DFT results

With DFT-PBE, we obtain for a neutral N vacancy defect (next to 3 Al and 1 Ga) in AlGa2N3 (#186) (simulation box of 48 atoms) a mean outward shift of the defect site's first shell of neighbours of -0.027 Å and a largest shift of a host atom of 0.165 Å. Calculations on a sheet of TiSnSe4 with DFT-PBE yield a density of states within about 0.4 eV of the Fermi level of 0.281 states/eV per atom. Calculations on substitutional N on the O site (next to 1 Al, 1 La and 2 Y) in AlY2LaO6 (#146) (8.33% N doping) with DFT-PBEsol yield a net spin moment of the cell of 0.998 μB and a largest spin moment on one atom of 0.479 μB. Calculations on N substituting for O (site 4 of 8) in HfZrTi2O8 (Pmm2) (1 in 16) with PBE0 (remark: doubtful) yield a calculated widest gap near the Fermi level of 2.878 eV. With DFT-PBEsol, we obtain for Ag substituting for Zn in C15 ZrZn2 (Fd-3m) (1 in 16) (remark: doubtful) a density of states within about 0.4 eV of the Fermi level of 0.964 states/eV per atom. With DFT-PBEsol, we obtain for Ti2EuSrO6 (#225) a density of 6.098 g/cm³, a mean distance to the nearest neighbour of 2.104 Å, a lattice constant a of 7.774 Å, a mean distance from Sr to its 12 nearest neighbours of 2.748 Å and a mean distance from Eu to its 12 nearest neighbours of 2.748 Å. Calculations on AlIn2P3 (100) (#119) (6.1 Å thick layer) with DFT (LDA) yield an ionization energy of 5.49 eV. With MACE-MPA-0 (machine-learned potential), we obtain for substitutional Ta on the Ti site in Al3Ti (#12) (1 out of 8) a substitution energy of 0.54 eV.